Computed values

WC run on barium iron niobate (P4/mmm), P4/mmm ordering, 67% unlike pairs finished: density of states N(E) averaged over approximately E_F ± 0.4 eV = 0.201 states/eV per atom, electron spin polarization in an energy window around E_F = -49.24 %, maximum atom-resolved spin moment = 3.497 Bohr magnetons